First-principles data

We ran HSE06 on a neutral Ti monovacancy in Cs₂TiBr₅I (I4mm) (calculated in a cell of 36 atoms) and found that its calculated widest gap in the density of states around E_F is 2.014 eV and its calculated energy of the lowest unoccupied state relative to the highest occupied state is 2.014 eV. When a (11-20) slab of Zr₆Ti₁₂O (zirconium titanium oxide) (R-3m) (9.0 Å thin film) is calculated with HSE06 (remark: doubtful: it includes the strain energy of another functional's geometry), the γ_surf is 1.89 J/m^2. We ran HSE06 on PtAg₇ intermetallic (Fm-3m) and found that its electronic DOS in a window of about ±0.4 eV centered on the Fermi energy is 0.198 states/eV per atom. When a (11-20) slab of CdZn₃S₂Te₂ (P3m1) (6.2 Å thin film) is calculated with MGGAC, the calculated E_g^dir is 2.792 eV. When a (001) slab of Ba₂PN₃ (P-1) (6.3 Å thin film) is calculated with HISS+SOC, the EA is 0.60 eV. We ran r2SCAN+SOC on a (11-20) slab of PtSbSe (P3m1) (7.8 Å thin film) (remark: doubtful: it includes the strain energy of another functional's geometry) and found that its γ_surf is 0.83 J/m^2. When Au8Sn (I4/mmm) is calculated with MS-B86bl, the heat of formation is -0.03 eV per atom. We ran rVV10 on a two-dimensional crystal of Mo₂SSe₂Te (Cm) (1 ML) and found that its cleavage energy E_cl is 0.48 J/m^2. When a neutral Sn antisite on the Pd site (next to 1 In, 4 Mn and 3 Sn) in Mn₂Pd₄InSn intermetallic (R-3m) (calculated in a cell of 32 atoms) is calculated with PBEsol, the electronic DOS in a window of about ±0.4 eV centered on the Fermi energy is 0.478 states/eV per atom, the spin polarization near the Fermi level is -30.75 %, the total spin magnetic moment of the cell is 32.72 μB and the maximum local spin moment is 3.926 μB. We ran HSE06 on a (110) slab of V₅MoMn₄ intermetallic (P4/mmm) (8.1 Å thin film) and found that its calculated bandgap is 0.00 eV. When YbPb intermetallic (P4/mmm) is calculated with r2SCAN (remark: doubtful), the electronic DOS in a window of about ±0.2 eV centered on the Fermi energy is 1.105 states/eV per atom and the average v_F is 3.613 10⁵ m/s. When Ca₁₀InHg₅ intermetallic (Cmmm) (closely spaced impurity pair) is calculated with r2SCAN, the shortest In···In pair distance d_min is 2.942 Å. We ran r2SCAN on W substituting for V in Nb2VRh (P42/mmc) (1 in 8) and found that its electronic DOS in a window of about ±0.4 eV centered on the Fermi energy is 0.959 states/eV per atom. We ran PBEsol on a neutral Ga vacancy (site 4 of 6) in Ga6NPAs4 (Cm) (36-atom cell, from the pure elements) and found that its defect formation enthalpy ΔH_f is 3.25 eV. We ran vdW-DF3-opt2 on Sb substituting for Si (4-fold site) in MgLa₂Zn₄Si₃ (magnesium lanthanum zinc silicide) (C222) (1-in-9 replacement) (remark: doubtful) and found that its electronic DOS in a window of about ±0.4 eV centered on the Fermi energy is 0.366 states/eV per atom. We ran HSE06 on CaAuIn intermetallic (Pnma) and found that its calculated bandgap is 0.00 eV.